Q: What does r2SCAN+rVV10 give for the neutral Se vacancy (V_Se) in monoclinic Al4Ge3SiSe4 (Pm, No. 6)?
A: The E_f(V_X) for the most electronegative element X is 4.08 eV and the vacancy-induced Δμ_tot is 0.00 μB.